{"compound": "Ni3Nb on amorphous SiO2", "method": "r²SCAN with HSE06 band edges", "remark": "a learned potential made the glass; doubtful", "hole barrier [eV]": 5.02}
{"compound": "Ti3Lu deposited on a-HfO2", "method": "r²SCAN with HSE06 band edges", "remark": "a learned potential made the glass; doubtful", "hole barrier [eV]": 4.51}
{"compound": "Y3Mo deposited on a-ZrO2", "method": "r²SCAN with HSE06 band edges", "remark": "a learned potential made the glass; doubtful", "hole barrier [eV]": 4.35}
{"compound": "Al3W deposited on a-Al2O3", "method": "r²SCAN with HSE06 band edges", "remark": "a learned potential made the glass; doubtful", "hole barrier [eV]": 4.55}
{"compound": "Ti3Hf deposited on a-Al2O3", "method": "r²SCAN with HSE06 band edges", "remark": "a learned potential made the glass; doubtful", "hole barrier [eV]": 4.68}
{"compound": "LaW deposited on a-SiO2", "method": "r²SCAN with HSE06 band edges", "remark": "a learned potential made the glass; doubtful", "hole barrier [eV]": 6.04}
{"compound": "CrY deposited on a-HfO2", "method": "r²SCAN with HSE06 band edges", "remark": "a learned potential made the glass; doubtful", "hole barrier [eV]": 4.59}
{"compound": "Zr3Mo on amorphous SiO2", "method": "r²SCAN with HSE06 band edges", "remark": "a learned potential made the glass; doubtful", "hole barrier [eV]": 5.50}